ruthenium aluminide in Pm$\bar{3}$m, #221, free-standing (110) nanofilm (thickness 0.63 nm), 3 atomic layers, with 7.9 Cl atoms/nm² adsorbed in an ordered layer on the top face, 300 K, current along [001]; PBEsol on rescaled r²SCAN geometries (remark: not checked against measurements; functionals differ widely on its moments; the adsorbed atoms are so close that they probably repel and overlap); ballistic conductance per width G/W at -0.2 eV relative to the Fermi level 9.16 G₀/nm; ballistic conductance per width G/W at -0.1 eV relative to the Fermi level 8.08 G₀/nm; ballistic conductance per width G/W at +0.1 eV relative to the Fermi level 7.02 G₀/nm; ballistic conductance per width G/W at +0.2 eV relative to the Fermi level 6.03 G₀/nm
cobalt disilicide in Fm$\bar{3}$m, #225, free-standing (100) nanofilm (thickness 0.71 nm), 5 atomic layers, both faces Si-terminated, with 7.1 F atoms/nm² adsorbed in an ordered layer on the top face, 300 K, current along [001]; RPBE on rescaled r²SCAN geometries (remark: not checked against measurements); width-normalized ballistic conductance 7.16 G₀/nm; G$_{ballistic}$/A 0.773 ×10¹⁵ S/m²; per-area ballistic conductance ratio (G/A)/(G/A)_bulk 0.982; σ/σ$_{bulk}$ (same constant τ) 0.677; G$_{bal}$/G$_{bal}$,clean along the same crystal direction 1.04